DFT results

| Formula | Symmetry | Method | Remark | Formation energy [eV/atom] |
|---|---|---|---|---|
| NbMoS4 | Pmma | rSCAN | doubtful: it includes the strain energy of another functional's geometry | -1.1 |